Calculated properties

According to r2SCANh, LiPN2 (I-42d) has an E_form of -0.99 eV per atom.

According to r2SCAN+rVV10, the (111) surface of Hf2CuGe4 (Cmcm) has a surface energy per unit area of 1.77 J/m^2.

At the DFT (r2SCAN) level, CeNi3-type Co3Y (NM calculation) shows an E_form of 0.14 eV per atom.

At the r2SCAN+rVV10 level, Li2BaTe2 (I4/mmm) shows a ρ of 4.79 g/cc, a formation energy with respect to competing phases of 28 meV per atom and a crystal binding energy relative to isolated atoms of 3.62 eV per atom.

At the Meep, on r2SCAN level, ZnTi3O (Cmcm) shows a wire-grid extinction ratio (ER) at λ = 365 nm of 26.1 dB and an optical transmission through the wire-grid polarizer (WGP) at 365 nm of 66 %.

According to strained cells' levels (r2SCAN, without spin-orbit coupling), Ga4GeSb2Se (I-42m) has a hole deformation potential of 1.9 eV.

According to DFT (r2SCAN), nickel cobalt sulphide (Fd-3m) has a root mean square Fermi velocity of 3.12 10⁵ m/s, an a-axis plasma frequency of 2.75 eV, an intraband plasma frequency for b-axis polarisation of 2.75 eV and a plasma frequency along the c axis of 2.75 eV.

At the hybrid DFT (HSE06) level, AgBaSeF (P4/nmm) shows a mean atomic volume of 22.6 Å3/atom.